crystal; case; method; remark; result
SiClI3* → SiClI2* + I* on Co/Si-terminated CoSi(100); -; harmonic transition-state theory on rev-vdW-DF2; this method missed its lab check on barriers; "log10 of the reverse rate coefficient in s⁻¹ per surface site at 300 °C, for unit coverages of the reacting species 6.6; log10 of the probability of reaction per surface impingement from the gas at 300 °C 0.0"
Zn(C2H5)2* + MoF5* → Zn(C2H5)2F* + MoF4* on Mo(110); -; harmonic transition-state theory on RPBE//rev-vdW-DF2; "a bond is so stretched that an adsorbate may be little more than its pieces; no saddle, as the path falls straight to the products"; log10 of the reverse rate coefficient in s⁻¹ per surface site at 300 °C, for unit coverages of the reacting species 8.1
splitting of chemisorbed HCN into adsorbed CN and a hydrogen adatom on Si-terminated MoSi2(112) with the tetragonal structure; -; harmonic transition-state theory on RPBE//rev-vdW-DF2; -; "log10 of the reverse rate coefficient in s⁻¹ per surface site at 300 °C, for unit coverages of the reacting species -1.5; log10 of the probability of reaction per surface impingement from the gas at 300 °C -6.3"
SiBr3Cl(ads) → SiBr2Cl(ads) + Br(ads) on C54-TiSi2(131) (Si/Ti termination, a < b < c); -; harmonic transition-state theory on r²SCAN+rVV10//rev-vdW-DF2; "the same calculation in rev-vdW-DF2 missed its lab check on barriers; it probably has a faster way to split; no saddle, as the path falls straight to the products; a reactant or product has no intact minimum"; log10 of the reverse rate coefficient in s⁻¹ per surface site at 300 °C, for unit coverages of the reacting species -11.1
splitting of chemisorbed SiBr2Cl2 into adsorbed SiBrCl2 and a bromine adatom on Si-terminated NbSi2(10-12); -; harmonic transition-state theory on RPBE//rev-vdW-DF2; -; "log10 of the reverse rate coefficient in s⁻¹ per surface site at 300 °C, for unit coverages of the reacting species -0.5; log10 of the probability of reaction per surface impingement from the gas at 300 °C -12.1"
the reaction cyclo[CH(SiH3)CHCHCHCH]* → (Cp)* + SiH3* on Si-terminated TaSi2(10-12); -; harmonic transition-state theory on r²SCAN+rVV10//rev-vdW-DF2; the same calculation in rev-vdW-DF2 missed its lab check on barriers; "log10 of the reverse rate coefficient in s⁻¹ per surface site at 300 °C, for unit coverages of the reacting species 4.7; log10 of the probability of reaction per surface impingement from the gas at 300 °C 0.0"
surface reaction NH3(ads) → NH2(ads) + H(ads) on the Mo/N-terminated (001) plane of β-Mo2N; -; harmonic transition-state theory on rev-vdW-DF2; this method missed its lab check on barriers; "log10 of the reverse rate coefficient in s⁻¹ per surface site at 300 °C, for unit coverages of the reacting species 1.8; log10 of the probability of reaction per surface impingement from the gas at 300 °C -0.5"
the reaction NH3* + I* → NH2* + HI* on Si-terminated TiSi(210) (axes b < c < a); -; harmonic transition-state theory on r²SCAN+rVV10//rev-vdW-DF2; the same calculation in rev-vdW-DF2 missed its lab check on barriers; log10 of the reverse rate coefficient in s⁻¹ per surface site at 300 °C, for unit coverages of the reacting species 10.7
decomposition of surface-bound Co(NO) to Co* and NO* on Al/Co-terminated CoAl (110); -; harmonic transition-state theory on optB88-vdW//rev-vdW-DF2; "the same calculation in rev-vdW-DF2 missed its lab check on barriers; the program warned about an electronic state; the saddle has no imaginary mode on a rigid slab; an earlier saddle may be higher"; log10 of the reverse rate coefficient in s⁻¹ per surface site at 300 °C, for unit coverages of the reacting species 9.8
HI* + Cl* → HCl* + I* on Ru(0001); -; harmonic transition-state theory on RPBE//rev-vdW-DF2; -; log10 of the reverse rate coefficient in s⁻¹ per surface site at 300 °C, for unit coverages of the reacting species 7.1
elementary step CH2CHCHO* + * → CHCHCHO* + H* on Cu(111); -; harmonic transition-state theory on RPBE//rev-vdW-DF2; -; "log10 of the reverse rate coefficient in s⁻¹ per surface site at 300 °C, for unit coverages of the reacting species 6.7; log10 of the probability of reaction per surface impingement from the gas at 300 °C -17.1"
Ir(111): SiH3OC(CF3)(CHC(CF3)(O))* -> SiH2OC(CF3)(CHC(CF3)(O))* + H*; -; harmonic transition-state theory on r²SCAN+rVV10//rev-vdW-DF2; "the same calculation in rev-vdW-DF2 missed its lab check on barriers; a pose with a barely broken bond is lower; the path may rise further; it probably has a faster way to split; only an estimate, as no saddle converged"; log10 of the reverse rate coefficient in s⁻¹ per surface site at 300 °C, for unit coverages of the reacting species -19.7
Cl–H bond scission in adsorbed HCl on Rh(111) with a Cl precoverage of 4.0 × 10^14 cm⁻²; 1.01 nm² of surface per periodic cell; harmonic transition-state theory on optB88-vdW//rev-vdW-DF2; "the same calculation in rev-vdW-DF2 missed its lab check on clean surfaces' barriers; the saddle is mainly another motion than the bond's breaking"; log10 of the reverse rate coefficient in s⁻¹ per surface site at 300 °C, for unit coverages of the reacting species 5.8
the reaction TiCl4* → TiCl3* + Cl* on Al-terminated γ-TiAl(110); -; harmonic transition-state theory on RPBE//rev-vdW-DF2; may include the slab's own magnetism; log10 of the reverse rate coefficient in s⁻¹ per surface site at 300 °C, for unit coverages of the reacting species 11.0
the reaction Ni(CH2CHCH2)(Cp)* → Ni(CH2CHCH2)* + (Cp)* on Ni/Si-terminated NiSi(111) precovered with 13.0 Si per nm²; 1.16 nm² cell; harmonic transition-state theory on RPBE//rev-vdW-DF2; DFT didn't follow the whole path; "log10 of the reverse rate coefficient in s⁻¹ per surface site at 300 °C, for unit coverages of the reacting species -5.7; log10 of the probability of reaction per surface impingement from the gas at 300 °C -15.0"
splitting of surface-bound Co(CH3N(CH3)CH2CHN(CH3)CH3)Cl2 into surface-bound CoCl2 and CH3N(CH3)CH2CHN(CH3)CH3 on cobalt(0001); -; harmonic transition-state theory on r²SCAN+rVV10//rev-vdW-DF2; "the same calculation in rev-vdW-DF2 missed its lab check on barriers; its magnetic state may differ from rev-vdW-DF2's; a reactant or product has no intact minimum"; log10 of the reverse rate coefficient in s⁻¹ per surface site at 300 °C, for unit coverages of the reacting species 5.4
splitting of chemisorbed SiCl3OH into adsorbed SiCl2OH and a chlorine adatom on Si-terminated WSi2(112) with the tetragonal structure; -; harmonic transition-state theory on RPBE//rev-vdW-DF2; -; "log10 of the reverse rate coefficient in s⁻¹ per surface site at 300 °C, for unit coverages of the reacting species -2.5; log10 of the probability of reaction per surface impingement from the gas at 300 °C -13.3"
bimolecular surface step from Al(N(CH3)2)2* + TaCl5* to Al(N(CH3)2)2Cl* + TaCl4* on Al3Ta(110) terminated by Al atoms; -; harmonic transition-state theory on rev-vdW-DF2; "this method missed its lab check on barriers; the program warned about an electronic state"; log10 of the reverse rate coefficient in s⁻¹ per surface site at 300 °C, for unit coverages of the reacting species -1.2
the reaction AlH(CH3)2* → Al(CH3)2* + H* on Al/Rh-terminated RhAl(110); -; harmonic transition-state theory on RPBE//rev-vdW-DF2; -; "log10 of the reverse rate coefficient in s⁻¹ per surface site at 300 °C, for unit coverages of the reacting species 13.1; log10 of the probability of reaction per surface impingement from the gas at 300 °C 0.0"
Al(Me-amd)Cl2* → AlCl2* + Me-amd* on Al/Ir-terminated IrAl(110); Me-amd: N,N'-dimethylacetamidinate; harmonic transition-state theory on r²SCAN+rVV10//rev-vdW-DF2; "the same calculation in rev-vdW-DF2 missed its lab check on barriers; a lower minimum than the products' lies just after the saddle"; log10 of the reverse rate coefficient in s⁻¹ per surface site at 300 °C, for unit coverages of the reacting species 11.4
CuAl2(001) surface reaction Al(CH3)2Cl* → Al(CH3)2* + Cl* (θ phase, Al-terminated slab, 21.9 at./nm² of preadsorbed Cu); 1.46 nm² of surface per periodic cell; harmonic transition-state theory on optB88-vdW//rev-vdW-DF2; "the same calculation in rev-vdW-DF2 missed its lab check on clean surfaces' barriers; the surface itself rearranges; the layer rearranges into a lower form than its reference; an adsorbed state may be short-lived; the layer has a lower arrangement that the search missed; the barrier may be too high, as the path starts above the reactants' lowest state; counts from the reactant's rearranged layer; the top may be too high, as its layer is in a higher form than the reactant's; the layer is metastable"; log10 of the reverse rate coefficient in s⁻¹ per surface site at 300 °C, for unit coverages of the reacting species 3.0
reaction Ir(C2H4)2(Cp)* + H* → Ir(C2H4)2* + CpH* on Si-terminated IrSi(011) (axes b < a < c); -; harmonic transition-state theory on RPBE//rev-vdW-DF2; "the path may rise further; only an estimate, as no saddle converged"; log10 of the reverse rate coefficient in s⁻¹ per surface site at 300 °C, for unit coverages of the reacting species -14.6
reaction PtCl2(CO)2* + Si* → PtCl(CO)2* + SiCl* on Si-terminated PtSi(011) (axes b < a < c); -; harmonic transition-state theory on optB88-vdW//rev-vdW-DF2; "the same calculation in rev-vdW-DF2 missed its lab check on barriers; a bond is so stretched that an adsorbate may be little more than its pieces; the saddle has no imaginary mode on a rigid slab"; log10 of the reverse rate coefficient in s⁻¹ per surface site at 300 °C, for unit coverages of the reacting species 1.9